Relaxed structures from a DFT study of an O vacancy holding one H in amorphous In2O3 (in cells of 150 atoms)

They can include metastable forms and reference structures, such as a clean host or a free molecule. Learned potentials proposed many of the starting structures, and made any amorphous part.

A periodic cell (1 H, 60 In and 89 O atoms, charge +1), relaxed in r2SCAN:
150
Lattice="12.4864 0 0 0 12.4864 0 0 0 12.4864" pbc="T T T"
O 1.771 10.841 0.046
In 8.316 3.07 0.206
O 6.216 3.791 0.396
In 11.273 4.878 0.443
In 2.498 0.295 0.511
O 4.645 0.026 0.557
O 3.252 4.591 0.639
O 9.044 5.161 0.57
In 2.671 6.556 0.862
In 11.769 1.625 0.964
O 11.185 6.949 1.047
In 4.847 2.24 1.127
O 6.735 6.999 1.119
O 1.377 8.142 1.16
O 9.895 12.305 1.156
In 8.94 7.2 1.279
O 12.479 3.673 1.735
O 3.904 9.829 1.711
In 10.737 10.497 1.737
O 9.13 9.147 1.937
O 2.853 1.847 1.978
In 5.846 5.247 1.974
In 5.569 8.609 1.959
O 8.895 2.608 2.113
O 6.9 11.229 2.109
In 8.035 0.639 2.198
O 4.327 6.815 2.256
In 2.498 3.876 2.445
In 1.875 9.932 2.351
O 2.523 11.898 2.636
O 12.192 0.635 2.673
O 5.915 1.255 2.699
In 0.04 7.377 2.699
In 4.777 11.76 2.684
O 4.596 3.757 2.789
O 12.295 9.578 2.767
O 1.645 5.859 2.893
O 10.646 5.584 3.33
H 8.285 6.748 3.282
In 9.115 4.066 3.606
O 7.069 4.45 3.608
In 8.314 10.035 3.628
In 1.553 0.981 3.683
In 12.249 4.239 3.8
O 6.569 8.759 3.784
O 10.236 11.119 3.816
O 2.372 8.65 3.971
O 1.564 3.179 4.135
In 3.303 6.816 4.128
O 8.56 0.899 4.204
In 5.876 2.726 4.2
In 10.67 0.722 4.298
O 10.655 2.955 4.511
O 4.651 11.126 4.687
In 7.178 6.628 4.793
O 12.31 7.654 4.759
O 9.702 8.587 4.931
In 11.587 9.789 4.861
O 5.159 6.392 4.996
O 12.477 1.205 5.275
In 10.511 6.584 5.289
O 0.779 10.961 5.287
O 2.789 1.066 5.485
O 8.806 5.347 5.614
In 5.874 9.642 5.625
O 7.788 10.782 5.581
O 4.781 3.615 5.684
O 6.052 1.225 5.812
O 12.04 4.993 5.798
O 2.562 5.684 5.787
In 2.351 9.66 5.791
In 2.697 3.227 5.912
In 8.005 0.512 6.196
O 4.128 8.666 6.3
In 4.453 12.398 6.371
In 11.507 2.81 6.539
In 0.806 6.597 6.525
O 7.242 8.044 6.452
In 1.089 0.17 6.649
O 10.117 0.973 6.564
In 8.982 9.398 6.719
In 4.467 5.726 6.879
O 10.881 10.356 7.033
O 1.049 2.861 7.186
O 1.324 8.51 7.241
O 2.714 11.327 7.169
O 11.175 7.305 7.255
In 5.462 2.776 7.515
In 8.444 4.445 7.5
O 6.477 5.38 7.545
O 7.642 2.538 7.566
O 5.59 10.66 7.582
O 3.587 3.965 7.816
O 4.261 1.092 8.086
O 10.519 3.91 8.126
O 8.171 12.242 8.215
In 4.462 8.939 8.35
In 12.086 9.084 8.273
In 10.434 12.211 8.277
O 12.424 0.591 8.38
In 7.204 7.205 8.408
O 3.94 6.945 8.552
In 1.721 4.05 8.727
O 0.849 5.955 8.676
O 8.551 9.135 8.715
O 8.889 6.049 8.858
In 11.121 6.079 8.934
In 7.029 10.716 9.188
In 2.527 11.212 9.185
O 0.628 10.574 9.316
In 7.67 1.595 9.526
O 6.175 8.592 9.567
O 5.83 2.756 9.652
O 9.769 1.198 9.876
In 2.513 6.803 10.032
O 11.314 8.003 9.999
O 10.554 10.966 10.021
O 3.901 10.04 10.055
In 4.488 1.127 10.158
O 0.382 3.21 10.157
In 10.573 3.161 10.156
In 0.566 1.138 10.304
O 6.202 12.424 10.308
O 3.001 4.754 10.372
O 2.518 0.325 10.475
O 8.417 3.447 10.587
O 6.423 5.815 10.645
In 9.566 9.182 10.638
O 10.725 5.226 10.806
In 8.547 5.586 10.945
O 1.587 8.437 10.891
In 5.077 4.24 10.98
O 8.129 10.759 11.184
In 0.013 10.702 11.252
In 6.173 7.693 11.522
In 9.607 12.329 11.539
O 8.496 7.643 11.598
O 11.813 0.159 11.718
O 3.964 2.485 11.672
In 1.812 3.758 11.847
O 3.939 7.361 11.783
In 12.401 7.694 11.928
In 3.377 9.438 12.012
O 0.83 5.699 12.141
O 1.166 1.825 12.342
O 10.595 2.853 12.276
O 11.198 9.537 12.333
In 6.496 11.527 12.348
O 5.694 9.519 12.412
O 7.744 0.942 12.466

A periodic cell (1 H, 60 In and 89 O atoms, charge +1), relaxed in HSE06:
150
Lattice="12.4864 0 0 0 12.4864 0 0 0 12.4864" pbc="T T T"
O 1.789 10.861 0.001
In 8.317 3.07 0.213
O 6.222 3.787 0.421
In 11.27 4.89 0.436
In 2.514 0.29 0.529
O 4.648 0.023 0.574
O 3.217 4.584 0.636
O 9.053 5.176 0.556
In 11.814 1.651 0.937
In 2.694 6.556 0.867
In 4.847 2.243 1.137
O 6.753 7 1.134
O 11.204 6.951 1.057
O 9.897 12.255 1.143
In 8.946 7.205 1.241
O 1.409 8.143 1.163
O 12.469 3.691 1.733
O 3.909 9.826 1.705
In 10.736 10.464 1.736
O 2.852 1.851 1.988
In 5.876 5.243 1.99
In 5.568 8.599 1.958
O 9.149 9.11 1.968
O 8.867 2.611 2.117
O 6.912 11.252 2.089
In 8.043 0.637 2.191
O 4.35 6.803 2.265
In 2.5 3.882 2.449
In 1.903 9.922 2.375
O 2.516 11.896 2.635
O 12.194 0.692 2.662
O 5.91 1.261 2.7
In 0.073 7.381 2.682
In 4.798 11.761 2.678
O 4.593 3.767 2.777
O 12.32 9.581 2.755
O 1.678 5.874 2.876
O 10.598 5.547 3.334
H 8.21 6.75 3.347
In 9.095 4.048 3.62
O 7.057 4.415 3.627
In 8.32 10.024 3.631
In 1.555 0.995 3.673
In 12.211 4.212 3.79
O 6.545 8.821 3.775
O 10.256 11.095 3.808
O 2.395 8.653 3.995
O 1.553 3.193 4.129
In 3.307 6.811 4.127
O 8.594 0.85 4.189
In 5.846 2.722 4.196
In 10.685 0.706 4.283
O 10.637 2.939 4.521
O 12.294 7.633 4.726
O 4.688 11.175 4.684
In 7.156 6.618 4.846
In 11.59 9.762 4.845
O 5.142 6.402 5.028
O 9.718 8.589 4.953
O 12.475 1.185 5.267
In 10.499 6.573 5.271
O 0.764 10.916 5.319
O 2.763 1.068 5.488
O 8.798 5.351 5.637
In 5.877 9.677 5.625
O 7.804 10.786 5.575
O 4.746 3.588 5.681
O 6.075 1.232 5.803
O 12.026 4.988 5.769
O 2.552 5.704 5.788
In 2.338 9.637 5.824
In 2.667 3.222 5.916
In 8.018 0.509 6.179
O 4.14 8.723 6.323
O 7.247 8.073 6.446
In 4.443 12.421 6.359
In 11.486 2.808 6.534
In 0.782 6.576 6.514
In 1.072 0.138 6.631
O 10.123 0.975 6.578
In 8.985 9.421 6.714
In 4.443 5.729 6.896
O 10.874 10.352 7.062
O 1.016 2.883 7.183
O 11.174 7.274 7.247
O 1.285 8.485 7.221
O 2.71 11.334 7.177
In 5.46 2.781 7.5
In 8.434 4.463 7.509
O 6.473 5.427 7.531
O 7.629 2.572 7.573
O 5.62 10.664 7.597
O 3.561 3.968 7.803
O 4.299 1.102 8.067
O 10.505 3.904 8.13
O 8.176 12.267 8.205
In 12.073 9.064 8.267
In 10.437 12.217 8.288
O 12.454 0.531 8.389
In 7.227 7.236 8.387
In 4.495 8.952 8.362
O 3.924 6.97 8.539
In 1.705 4.053 8.722
O 0.84 5.945 8.67
O 8.551 9.16 8.705
O 8.873 6.054 8.866
In 11.114 6.077 8.936
In 7.046 10.746 9.184
In 2.494 11.19 9.186
O 0.625 10.505 9.355
In 7.671 1.614 9.509
O 5.829 2.767 9.634
O 6.191 8.575 9.572
O 9.756 1.208 9.884
In 2.53 6.787 10.025
O 11.302 8.002 9.995
O 3.87 10.021 10.045
O 10.541 10.99 10.045
In 4.498 1.132 10.136
O 0.383 3.198 10.152
In 10.561 3.163 10.162
In 0.593 1.143 10.291
O 6.209 12.441 10.313
O 2.534 0.341 10.41
O 3 4.744 10.371
O 8.412 3.446 10.608
In 9.563 9.192 10.623
O 6.415 5.799 10.7
O 10.711 5.22 10.792
In 8.537 5.585 10.942
O 1.605 8.379 10.906
In 5.09 4.219 10.995
O 8.121 10.766 11.17
In 12.479 10.734 11.265
In 6.173 7.693 11.525
In 9.597 12.34 11.546
O 8.504 7.649 11.585
O 11.824 0.194 11.699
O 4.011 2.472 11.674
In 1.794 3.778 11.839
O 3.952 7.365 11.801
In 12.41 7.694 11.924
In 3.368 9.427 12.006
O 0.802 5.688 12.144
O 1.208 1.828 12.33
O 10.606 2.864 12.28
O 11.216 9.529 12.329
In 6.5 11.525 12.349
O 5.703 9.513 12.419
O 7.765 0.938 12.477

A periodic cell (60 In and 90 O atoms), relaxed in r2SCAN:
150
Lattice="12.4864 0 0 0 12.4864 0 0 0 12.4864" pbc="T T T"
O 1.786 10.84 0.06
In 8.302 3.093 0.208
O 6.209 3.876 0.338
In 11.24 4.873 0.334
O 9.032 5.157 0.422
O 4.668 0.063 0.534
In 2.542 0.334 0.528
O 3.318 4.606 0.752
In 11.78 1.646 0.938
In 2.698 6.571 0.908
O 11.14 6.936 0.949
O 6.71 7.181 0.937
O 9.842 12.272 1.148
In 4.957 2.274 1.155
In 8.891 7.13 1.225
O 1.343 8.108 1.158
O 12.376 3.682 1.648
O 3.905 9.865 1.686
In 10.702 10.441 1.705
In 5.986 5.411 1.884
In 5.623 8.725 1.901
O 2.984 1.943 2.049
O 9.12 9.053 1.971
O 6.847 11.14 2.081
In 7.981 0.636 2.182
O 8.436 2.756 2.22
O 4.392 6.886 2.256
In 1.848 9.94 2.284
O 2.494 11.94 2.586
O 12.197 0.664 2.651
In 2.863 3.972 2.68
In 12.467 7.324 2.681
O 12.282 9.544 2.723
In 4.74 11.765 2.677
O 5.878 1.183 2.762
O 4.99 3.832 2.855
O 1.736 5.861 2.908
O 7.783 5.826 2.991
O 10.809 5.756 3.311
In 8.335 10.077 3.626
In 1.56 1.032 3.656
In 9.002 4.163 3.717
In 12.287 4.268 3.703
O 6.619 8.706 3.771
O 10.281 11.095 3.769
O 2.413 8.707 3.91
O 1.603 3.211 4.116
O 8.581 0.673 4.151
In 3.386 6.918 4.161
In 10.67 0.727 4.256
In 6.004 2.594 4.344
O 10.676 3.01 4.382
O 4.587 11.098 4.665
In 7.167 6.776 4.82
O 12.408 7.725 4.772
In 11.597 9.789 4.829
O 9.69 8.612 4.921
O 5.192 6.253 4.963
O 12.467 1.247 5.243
O 7.697 3.41 5.154
O 0.769 10.977 5.236
In 10.619 6.659 5.282
O 2.73 1.029 5.498
O 8.839 5.704 5.629
In 5.87 9.685 5.603
O 7.769 10.783 5.559
O 4.681 3.471 5.692
In 2.333 9.653 5.742
O 12.09 4.996 5.757
O 2.592 5.696 5.763
O 5.995 1.08 5.918
In 2.625 3.169 5.976
In 8.019 0.615 6.209
O 4.129 8.616 6.2
In 4.384 12.339 6.398
O 10.123 0.993 6.526
In 11.489 2.867 6.454
In 0.864 6.589 6.549
O 7.183 8.125 6.479
In 1.022 0.142 6.62
In 8.979 9.442 6.711
In 4.456 5.638 6.863
O 10.912 10.351 7.023
O 2.656 11.283 7.13
O 0.989 2.857 7.236
In 8.307 4.312 7.152
O 11.26 7.331 7.245
O 1.391 8.512 7.259
In 5.388 2.672 7.547
O 6.44 5.346 7.51
O 5.515 10.648 7.564
O 7.563 2.414 7.687
O 3.54 3.923 7.86
O 10.434 3.865 8.024
O 4.123 1.009 8.163
O 8.21 12.138 8.162
In 4.403 8.883 8.276
In 12.135 9.084 8.281
In 10.421 12.196 8.254
O 12.42 0.549 8.386
In 7.219 7.15 8.362
O 3.885 6.898 8.523
O 0.835 5.926 8.682
O 8.859 5.942 8.737
O 8.565 9.103 8.694
In 1.682 4.017 8.804
In 11.054 6.045 8.847
In 7.011 10.681 9.137
In 2.571 11.284 9.147
O 0.684 10.576 9.319
O 6.154 8.581 9.462
In 7.624 1.567 9.601
O 5.75 2.745 9.678
O 9.741 1.153 9.866
In 2.491 6.777 10.049
O 11.319 7.97 9.97
O 3.867 10.003 9.981
O 10.586 10.949 10.007
In 10.51 3.125 10.082
In 4.458 1.132 10.23
O 0.328 3.18 10.214
In 0.557 1.128 10.309
O 6.196 12.425 10.267
O 2.968 4.726 10.442
O 2.499 0.309 10.54
O 8.371 3.401 10.586
O 6.388 5.835 10.562
In 9.583 9.165 10.597
O 10.711 5.166 10.712
In 8.509 5.556 10.822
O 1.57 8.438 10.88
In 5.05 4.263 10.972
In 0.049 10.691 11.245
O 8.13 10.757 11.154
In 6.157 7.739 11.418
O 8.497 7.62 11.488
In 9.629 12.296 11.527
O 11.822 0.147 11.727
O 3.952 2.491 11.746
O 3.918 7.355 11.763
In 12.395 7.678 11.902
In 1.841 3.753 12.003
In 3.369 9.444 11.956
O 0.854 5.688 12.134
O 10.502 2.788 12.263
O 11.196 9.543 12.305
O 5.625 9.582 12.289
In 6.489 11.533 12.309
O 1.188 1.812 12.389
O 7.685 0.949 12.482

A periodic cell (1 H, 60 In and 89 O atoms, charge +1), relaxed in r2SCAN:
150
Lattice="12.4864 0 0 0 12.4864 0 0 0 12.4864" pbc="T T T"
O 1.792 10.862 0.045
In 8.294 3.146 0.268
In 11.236 4.896 0.349
O 6.187 3.895 0.366
O 4.677 0.07 0.49
In 2.541 0.358 0.506
O 9.037 5.229 0.468
O 3.314 4.612 0.735
In 11.774 1.65 0.928
In 2.716 6.58 0.868
O 11.226 6.959 1.017
O 6.817 7.147 1.024
In 9.02 7.278 1.043
O 1.421 8.171 1.094
O 9.833 12.328 1.13
In 4.946 2.273 1.166
O 12.379 3.702 1.641
O 3.932 9.871 1.698
In 10.756 10.533 1.695
In 5.941 5.399 1.922
In 5.637 8.703 1.903
O 9.18 9.114 1.921
O 2.958 1.948 2.025
O 6.847 11.144 2.052
In 7.961 0.631 2.192
O 4.387 6.886 2.24
O 8.295 2.806 2.274
In 1.882 9.999 2.271
O 12.212 0.631 2.617
In 2.802 3.96 2.648
O 2.522 11.972 2.569
In 0.131 7.448 2.653
O 12.324 9.614 2.697
In 4.746 11.762 2.662
O 5.858 1.172 2.771
O 4.93 3.811 2.871
O 1.71 5.877 2.873
H 7.336 5.593 3.233
O 10.463 5.581 3.314
In 8.355 10 3.602
In 1.555 1.033 3.656
In 12.213 4.301 3.675
In 9.026 4.035 3.815
O 6.631 8.611 3.765
O 10.284 11.098 3.758
O 2.308 8.646 3.873
O 8.614 0.738 4.135
O 1.55 3.221 4.097
In 3.333 6.891 4.149
In 10.699 0.693 4.248
In 5.973 2.589 4.352
O 10.721 2.92 4.378
O 4.509 11.08 4.644
O 12.294 7.681 4.69
In 11.589 9.791 4.831
O 5.093 6.197 4.961
In 7.03 6.755 5.002
O 9.651 8.686 4.977
O 12.482 1.197 5.245
O 7.694 3.333 5.232
In 10.503 6.688 5.237
O 0.794 10.957 5.188
O 7.672 10.838 5.385
O 2.732 1.045 5.506
O 8.737 5.697 5.597
In 5.846 9.714 5.551
O 4.679 3.463 5.72
O 11.998 5.009 5.691
In 2.347 9.638 5.706
O 2.538 5.661 5.763
O 5.984 1.065 5.926
In 2.599 3.197 5.948
In 8.025 0.639 6.181
O 4.13 8.61 6.175
In 4.367 12.327 6.39
O 10.121 1.03 6.537
In 11.476 2.842 6.451
In 0.791 6.554 6.511
O 7.159 8.24 6.494
In 1.032 0.095 6.607
In 8.915 9.708 6.727
In 4.411 5.629 6.896
O 10.966 10.372 6.991
O 2.655 11.252 7.124
O 0.961 2.915 7.206
In 8.27 4.296 7.2
O 11.245 7.292 7.212
O 1.348 8.481 7.168
O 6.473 5.499 7.391
O 5.521 10.66 7.55
In 5.34 2.611 7.556
O 7.523 2.364 7.764
O 3.523 3.91 7.87
O 8.367 11.751 7.862
O 10.405 3.855 8.025
O 4.1 0.965 8.191
In 12.134 9.064 8.237
In 10.458 12.215 8.232
In 7.308 7.242 8.345
In 4.443 8.895 8.261
O 12.443 0.569 8.375
O 3.884 6.922 8.517
O 0.816 5.933 8.67
O 8.846 5.91 8.746
O 8.618 9.037 8.676
In 1.656 4.026 8.796
In 11.041 6.045 8.847
In 7.018 10.689 9.131
In 2.576 11.279 9.144
O 0.686 10.56 9.29
O 6.178 8.605 9.478
O 5.678 2.804 9.694
O 9.632 1.159 9.821
In 7.541 1.71 9.761
In 2.476 6.789 10.011
O 11.334 7.973 9.958
O 3.896 10.021 9.98
O 10.596 10.991 10.001
In 10.493 3.126 10.087
O 0.291 3.194 10.203
O 6.238 12.472 10.22
In 0.567 1.147 10.298
In 4.441 1.132 10.254
O 2.938 4.743 10.439
O 2.489 0.304 10.545
In 9.614 9.204 10.547
O 6.379 5.834 10.608
O 8.363 3.454 10.65
O 10.691 5.177 10.729
In 8.495 5.577 10.831
O 1.592 8.453 10.85
In 4.995 4.298 11.023
O 8.126 10.777 11.123
In 0.051 10.716 11.217
In 6.154 7.732 11.432
O 8.517 7.659 11.448
In 9.615 12.329 11.507
O 11.805 0.175 11.702
O 3.939 7.36 11.747
O 3.93 2.493 11.761
In 12.422 7.704 11.884
In 3.366 9.447 11.946
In 1.812 3.773 11.995
O 0.846 5.711 12.132
O 10.471 2.804 12.284
O 5.651 9.559 12.31
O 11.209 9.557 12.294
In 6.495 11.532 12.306
O 1.17 1.833 12.372
O 7.67 0.996 12.466

A periodic cell (1 H, 60 In and 89 O atoms, charge +1), relaxed in HSE06:
150
Lattice="12.4864 0 0 0 12.4864 0 0 0 12.4864" pbc="T T T"
O 7.696 0.977 0.001
O 1.807 10.871 0.012
In 8.302 3.136 0.266
In 11.232 4.898 0.342
O 6.192 3.881 0.391
O 4.679 0.058 0.525
In 2.558 0.349 0.511
O 9.041 5.23 0.457
O 3.283 4.6 0.719
In 11.807 1.672 0.906
In 2.719 6.571 0.859
O 11.232 6.954 1.02
O 6.815 7.148 1.028
In 9.012 7.272 1.028
O 1.44 8.165 1.105
O 9.841 12.273 1.117
In 4.944 2.267 1.17
O 12.347 3.71 1.654
O 3.942 9.868 1.714
In 10.748 10.496 1.7
In 5.941 5.394 1.923
In 5.623 8.681 1.909
O 9.192 9.078 1.948
O 2.96 1.939 2.025
O 6.862 11.166 2.048
In 7.976 0.619 2.196
O 4.386 6.868 2.235
O 8.36 2.775 2.252
In 1.907 9.985 2.298
O 12.212 0.685 2.609
In 2.792 3.951 2.629
In 0.135 7.449 2.635
O 2.515 11.965 2.568
O 12.344 9.618 2.691
In 4.764 11.766 2.664
O 5.871 1.189 2.767
O 4.909 3.817 2.865
O 1.724 5.882 2.854
H 7.306 5.606 3.236
O 10.434 5.54 3.336
In 1.559 1.038 3.648
In 8.368 9.971 3.614
In 12.193 4.272 3.686
In 9.032 3.998 3.801
O 6.622 8.625 3.768
O 10.299 11.084 3.756
O 2.338 8.66 3.91
O 8.643 0.739 4.135
O 1.556 3.227 4.091
In 3.307 6.873 4.126
In 10.717 0.684 4.237
In 5.96 2.59 4.348
O 10.718 2.906 4.414
O 12.273 7.669 4.658
O 4.561 11.129 4.651
In 11.592 9.776 4.827
O 5.063 6.251 4.989
In 7.003 6.765 5.012
O 9.665 8.688 4.991
O 0 1.17 5.237
O 7.662 3.394 5.191
In 10.495 6.674 5.226
O 0.786 10.918 5.236
O 7.695 10.829 5.38
O 2.723 1.038 5.499
O 8.713 5.745 5.625
In 5.854 9.742 5.562
O 4.662 3.452 5.703
O 11.994 5.009 5.678
O 2.523 5.692 5.758
In 2.338 9.623 5.756
O 6.015 1.073 5.916
In 2.595 3.181 5.946
In 8.04 0.621 6.168
O 4.143 8.685 6.227
In 4.379 12.35 6.399
In 11.464 2.828 6.463
In 0.771 6.542 6.506
O 7.155 8.257 6.49
In 1.039 0.086 6.597
O 10.13 1.027 6.559
In 8.92 9.71 6.726
In 4.383 5.665 6.902
O 10.954 10.358 7.016
O 0.948 2.913 7.194
In 8.251 4.333 7.184
O 11.233 7.261 7.209
O 1.304 8.466 7.163
O 2.664 11.272 7.157
O 6.45 5.524 7.395
In 5.359 2.658 7.53
O 5.555 10.685 7.574
O 7.529 2.414 7.744
O 3.498 3.942 7.836
O 8.381 11.762 7.856
O 10.407 3.86 8.031
O 4.144 1.037 8.139
In 12.102 9.032 8.235
In 10.463 12.209 8.245
In 7.321 7.262 8.328
In 4.487 8.921 8.286
O 12.471 0.507 8.384
O 3.881 6.958 8.511
O 0.81 5.926 8.664
O 8.621 9.051 8.67
In 1.647 4.032 8.773
O 8.825 5.913 8.755
In 11.026 6.03 8.846
In 7.041 10.719 9.135
In 2.5 11.208 9.168
O 0.637 10.484 9.343
O 6.203 8.599 9.489
In 7.539 1.741 9.725
O 5.68 2.832 9.666
O 9.617 1.169 9.825
In 2.493 6.776 9.996
O 11.312 7.962 9.959
O 3.869 10.005 9.984
O 10.563 11.011 10.038
In 10.484 3.127 10.088
O 6.248 0.026 10.216
In 4.444 1.147 10.194
O 0.306 3.18 10.182
In 0.589 1.149 10.284
O 2.946 4.736 10.425
O 2.504 0.308 10.476
In 9.604 9.206 10.542
O 8.358 3.451 10.665
O 10.679 5.167 10.719
O 6.372 5.824 10.664
In 8.483 5.574 10.832
O 1.606 8.392 10.869
In 5.008 4.279 11.034
O 8.101 10.783 11.112
In 0.013 10.745 11.251
In 6.152 7.736 11.44
O 8.523 7.66 11.448
In 9.589 12.346 11.515
O 11.811 0.209 11.683
O 3.977 2.469 11.748
O 3.947 7.362 11.765
In 12.421 7.694 11.874
In 1.805 3.782 11.96
In 3.361 9.431 11.951
O 0.819 5.69 12.134
O 10.487 2.808 12.272
O 11.218 9.537 12.299
O 5.645 9.557 12.322
In 6.491 11.533 12.316
O 1.208 1.836 12.358

A periodic cell (1 H, 60 In and 89 O atoms, charge +1), relaxed in r2SCAN:
150
Lattice="12.4864 0 0 0 12.4864 0 0 0 12.4864" pbc="T T T"
O 1.839 10.872 0.113
In 8.235 3.095 0.201
O 7.232 1.146 0.262
O 6.226 3.955 0.379
In 11.061 4.879 0.443
In 2.546 0.388 0.516
O 8.947 5.239 0.493
O 4.637 12.421 0.501
O 3.254 4.619 0.685
In 11.77 1.645 0.898
In 2.761 6.609 0.906
O 11.204 6.951 0.98
O 6.818 7.159 1.015
In 8.987 7.338 1.024
O 9.798 12.378 1.027
In 5.13 2.151 1.098
O 1.383 8.138 1.148
O 12.417 3.774 1.561
O 3.922 9.804 1.715
In 10.741 10.571 1.657
In 5.628 8.661 1.912
O 9.182 9.159 1.913
O 3.026 1.869 2.04
In 6.113 5.366 2.064
O 6.915 11.133 2.099
In 7.968 0.652 2.228
O 8.523 2.776 2.206
O 4.425 6.826 2.28
In 1.857 9.959 2.282
O 12.182 0.681 2.622
In 2.849 3.895 2.562
O 2.5 11.915 2.627
In 0.088 7.399 2.674
O 12.277 9.597 2.687
In 4.71 11.67 2.65
O 5.82 1.039 2.8
O 4.95 3.739 2.813
O 1.702 5.835 2.891
O 10.572 5.603 3.268
In 1.567 1.018 3.65
In 8.322 10.084 3.589
In 9.059 4.085 3.722
In 12.28 4.298 3.663
O 10.252 11.147 3.725
O 6.619 8.716 3.769
O 2.344 8.612 3.89
O 1.583 3.207 4.048
O 8.57 0.8 4.185
In 3.338 6.822 4.159
In 10.682 0.739 4.261
In 5.681 2.378 4.318
O 10.703 2.966 4.405
In 7.095 6.754 4.721
O 12.303 7.677 4.714
O 4.595 11.044 4.664
In 11.571 9.789 4.776
O 7.387 3.444 4.893
O 9.67 8.607 4.857
O 5.125 6.232 5.053
O 0.003 1.223 5.242
H 6.924 4.218 5.244
In 10.521 6.622 5.246
O 0.769 10.933 5.192
O 2.749 1.062 5.509
O 8.766 5.515 5.581
In 5.872 9.65 5.631
O 7.782 10.79 5.557
O 4.652 3.449 5.707
O 12.023 5.01 5.696
In 2.34 9.601 5.706
O 2.534 5.656 5.811
In 2.58 3.246 5.931
O 5.97 1.058 6.009
In 8.004 0.533 6.196
O 4.128 8.587 6.259
O 7.225 8.079 6.415
In 4.362 12.296 6.379
O 10.108 1.02 6.511
In 11.494 2.861 6.472
In 0.779 6.574 6.54
In 1.024 0.076 6.587
In 9 9.412 6.672
In 4.398 5.702 6.974
O 10.91 10.373 6.95
O 2.66 11.229 7.061
O 0.974 2.971 7.207
O 11.178 7.336 7.221
O 1.326 8.492 7.187
In 8.39 4.413 7.417
O 6.447 5.384 7.515
O 7.575 2.502 7.601
In 5.334 2.644 7.571
O 5.521 10.635 7.564
O 3.558 3.91 7.868
O 10.462 3.903 8.078
O 8.203 12.202 8.182
In 10.453 12.232 8.187
O 12.419 0.659 8.318
O 4.07 0.855 8.264
In 7.194 7.211 8.345
In 4.341 8.906 8.34
In 12.162 9.178 8.252
O 3.786 6.932 8.618
O 0.801 5.941 8.688
O 8.525 9.143 8.654
In 1.695 4.045 8.803
O 8.867 6.032 8.794
In 11.088 6.105 8.904
In 6.995 10.704 9.135
In 2.723 11.485 9.074
O 0.805 10.714 9.198
In 7.671 1.572 9.504
O 6.13 8.592 9.486
O 5.771 2.722 9.657
O 10.68 10.906 9.843
O 9.783 1.167 9.87
O 11.366 8.022 9.944
O 3.918 10.139 9.993
In 10.544 3.156 10.128
O 0.31 3.203 10.209
In 2.392 6.771 10.17
In 0.586 1.137 10.271
In 4.538 1.099 10.321
O 6.294 12.433 10.299
O 2.98 4.67 10.427
In 9.617 9.19 10.506
O 2.513 0.359 10.612
O 8.382 3.409 10.565
O 6.371 5.83 10.58
O 10.691 5.215 10.79
In 8.471 5.56 10.849
O 1.55 8.616 10.88
In 5.033 4.243 11.02
In 0.262 10.615 11.168
O 8.22 10.8 11.158
In 6.131 7.719 11.441
O 8.518 7.665 11.424
In 9.832 12.189 11.4
O 11.927 0.078 11.688
O 4.051 2.455 11.799
O 3.917 7.436 11.761
O 1.062 5.918 11.9
In 12.412 7.743 11.918
In 1.721 3.842 11.981
In 3.436 9.545 11.956
O 11.228 9.641 12.244
O 10.449 2.804 12.292
O 5.696 9.571 12.325
O 1.166 1.873 12.383
In 6.556 11.534 12.351
